Simulation summary

formula	space group	system	theory	result
Ta2Ba4O9	P6_3/m	cesium on the barium site (Cs_Ba) (site 2 of 3), 1-in-8 replacement	DFT (r2SCAN)	total spin magnetic moment of the cell 1 Bohr magnetons; maximum spin magnetic moment on a single atom 0.118 Bohr magnetons
Sn3Mg4Ca	P4/mmm	neutral calcium-on-tin antisite defect (Ca_Sn) (8-fold site), 32 atoms per supercell	DFT (r2SCAN)	average DOS within approximately ±0.4 eV of the Fermi level 0.314 states/eV per atom